{"formula": "the reaction Rh(CH2CHCH2)(CO)* → Rh(CO)* + CH2CHCH2* on Si-terminated MnP-type RhSi(011) (axes b < a < c)", "xc": "r²SCAN+rVV10//rev-vdW-DF2", "remark": "this method puts whole depositions too far uphill", "ΔE_rxn (species adsorbed separately) [eV]": 0.36}
{"formula": "a-Al2O3, surface OH number density = 7.2 per nm²", "case": "etch step *Al + *OH + HF(g) + NH3(g) → *Al-F + H2O(g) + NH3(g) (HF turning OH into H2O, with NH3 as the proton's relay), 1.11 nm² cell", "xc": "HSE06-D3(BJ)//r²SCAN+rVV10", "remark": "not checked against measurements; one patch of a glass that a learned potential made; other bonds change too; the surface is metastable, as it has a lower form", "minimum ΔE_rxn over the sites sampled (separated reactants → separated products) [eV]": -0.69}
{"formula": "scission of surface-bound Mo(CH2CHCH2)(CO)2 into surface-bound Mo(CO)2 and CH2CHCH2 on Mo(321)", "xc": "RPBE//rev-vdW-DF2", "remark": "this method puts whole depositions too far uphill", "ΔE_rxn (species adsorbed separately) [eV]": -0.25}
{"formula": "bare W(110) surface", "case": "reaction imidazole → C3H3N2* + H* (by C-H scission), 1.13 nm² cell", "xc": "RPBE//r²SCAN+rVV10", "remark": "not checked against measurements", "reaction energy before product desorption, relative to the separated reactants, with the surface annealed [eV]": -1.33}
{"formula": "COOH(ads) → CO2(ads) + H(ads) on RhAl(110) with mixed Al/Rh termination", "xc": "r²SCAN+rVV10//rev-vdW-DF2", "remark": "not checked against measurements", "ΔE_rxn (species adsorbed separately) [eV]": 0.00}
{"formula": "Rh(111) surface reaction C4(star, ad) → CCC(ad) + C(ad)", "case": "star-C4: three bare carbon atoms around a fourth", "xc": "optB88-vdW//rev-vdW-DF2", "remark": "not checked against measurements", "ΔE_rxn (species adsorbed separately) [eV]": -0.66}
{"formula": "the reaction SiH4* → SiH3* + H* on Si-terminated C54-TiSi2(111) precovered with 10.3 Cl per nm²", "case": "1.36 nm² cell", "xc": "RPBE//rev-vdW-DF2", "remark": "not checked against measurements; the surface itself rearranges; the layer rearranges into a lower form than its reference; an adsorbed state may be short-lived; the layer has a lower arrangement that the search missed; may include a further rebuilding of the surface", "ΔE_rxn (species adsorbed separately) [eV]": 0.88}
{"formula": "the reaction SiBr3I* → SiBr2I* + Br* on Si-terminated NbSi2(10-12)", "xc": "rev-vdW-DF2", "remark": "not checked against measurements", "ΔE_rxn (species adsorbed separately) [eV]": -1.57}
{"formula": "scission of surface-bound C2H5 into surface-bound CH3 and CH2 on Cu(111)", "xc": "rev-vdW-DF2", "remark": "not checked against measurements", "ΔE_rxn (species adsorbed separately) [eV]": 1.02}
{"formula": "trimethylsilyl-passivated SiO2 (101) surface (α-cristobalite model) with 2.4 ≡Si-O-SiMe3 and 2.4 OH per nm²", "case": "etch step (*O)Si(CH3)3 + FNO(g) → (*O)SiF(CH3)2 + CH3(NO)(g) (FNO replacing CH3), 1.63 nm² cell", "xc": "r²SCAN+rVV10", "remark": "not checked against measurements; a structure isn't fully relaxed", "energy of the adsorbed products relative to the separated reactants, before desorption [eV]": -2.25}
{"formula": "amorphous Si3N4 with 4.3 NH2 and 4.3 NH per nm²", "case": "reaction [C4H7O2]* + MoCl5 → Cl* + [C4H7O2]MoCl4 at a full inhibitor layer of butanoic acid (bound by nPrCOOH + NH2* → C4H7O2* + NH3; 4.3 per nm²), less one molecule per cell,, 1.16 nm² cell", "xc": "optB88-vdW//r²SCAN+rVV10", "remark": "not checked against measurements; its edge-sharing tetrahedra may be unusually reactive; one patch of a glass that a learned potential made; the separated products may be too high; the slab has a lower form", "overall reaction energy, separated reactants to separated products [eV]": 0.30}
{"formula": "a-SiO2 (1 OH per 6 Si, Si36O75H6 supercell)", "case": "reaction Si-O + H2O → Si-OH + H-O of one molecule with one Si-O bond, at one 1.63 Å bond picked for a low transition state, with the attacked Si bonded to 4 O, and the leaving O to 2 Si at an angle of 138° to the bond", "xc": "PBE0-D3(BJ) on r²SCAN+rVV10 geometries", "remark": "the same calculation in r2SCAN+rVV10 missed its lab check on reaction energies; the glass is a bond-switching model", "overall reaction energy from the free gas molecule and guest-free glass to the product (negative if downhill) [eV]": -0.27}
{"formula": "SiH2Cl* → SiH2* + Cl* on Ir(111)", "xc": "RPBE//rev-vdW-DF2", "remark": "not checked against measurements", "ΔE_rxn (species adsorbed separately) [eV]": -0.10}
{"formula": "cyclo[C(CH2CH3)CHCH(O)CHCH]_ad + O_ad → cyclo[C(CHCH3)CHCH(O)CHCH]_ad + OH_ad on the (10-11) surface of Ru", "xc": "rev-vdW-DF2", "remark": "not checked against measurements", "ΔE_rxn (species adsorbed separately) [eV]": -0.01}
{"formula": "pristine TiN(100)", "case": "reaction [C4H7O]* + Mo(cht)(CO)3 → [C4H7O]Mo(cht)(CO)2* + CO (Mo(cht)(CO)3 = tricarbonyl(cycloheptatriene)molybdenum) at a full inhibitor layer of butanal (bound by butanal → C4H7O* + ½ H2; 5.6 per nm²), less one molecule per cell,, 1.78 nm² cell", "xc": "r²SCAN+rVV10", "remark": "not checked against measurements; the separated products may be too high", "overall reaction energy, separated reactants to separated products [eV]": 1.53}
{"formula": "Si(100) (2×1) reconstructed surface with every dimer atom capped by one H", "case": "reaction Si-H* + BCl3 → Si-Cl* + BHCl2, 1.18 nm² cell", "xc": "r²SCAN+rVV10", "remark": "not checked against measurements", "ΔE_rxn (separated reactants → adsorbed products) [eV]": -0.30, "overall reaction energy, separated reactants to separated products [eV]": -0.21, "ΔE_des (gaseous product) [eV]": 0.09}